DFT results

compound; symmetry; system; method; E_f [eV]
kesterite copper zinc silicon sulfide; #82; neutral Zn vacancy defect (VZn), Zn-rich; r2SCAN; 2.4
Zr₄BN; #12; neutral B vacancy defect (VB), B-rich; r2SCAN; 1.9
Rb₃IrO₅; #63; neutral O vacancy defect (VO), O-rich; r2SCAN; 1.1
LiSr₄BiTe₃; #57; neutral Te vacancy defect (VTe), Te-rich; r2SCAN+rVV10; 4.6
Bi2Nb3S6; P63/mcm; neutral Bi vacancy, Bi-rich; r2SCAN; 1.2
Si₆C₆H₇; #8; neutral Si vacancy defect (VSi), Si-rich; r2SCAN; 0.2
Be₂TiO₄; #148; neutral O vacancy defect (VO), O-rich; r2SCAN; 6.9
Ni₁₃Pd₅In₆N₄; #123; neutral N vacancy defect (VN), N-rich; r2SCAN; 0.5
Ag2TeO4; Fd-3m; neutral O vacancy, O-rich; r2SCAN; 0.5
Hg₂CdZnS₄; #3; neutral Zn vacancy defect (VZn), Zn-rich; r2SCAN; 3.8
SrLa₇Al₈O₂₄; #221; neutral O vacancy defect (VO), O-rich; r2SCAN; 0.5
Li2Ba2AgAsTe2; P63mc; neutral Te vacancy, Te-rich; r2SCAN+rVV10; 4.4
Na3LiMo6Se8; P-1; neutral Se vacancy, Se-rich; r2SCAN; 3.5
double perovskite strontium aluminum tantalate; -; neutral O vacancy defect (VO), O-rich; r2SCAN; 7.1
Mn4TiN5; I4/mmm; neutral N vacancy, N-rich; r2SCAN; 0.6
CsLa₂CuTeSe₃; #63; neutral Te vacancy defect (VTe), Te-rich; r2SCAN+rVV10; 4.4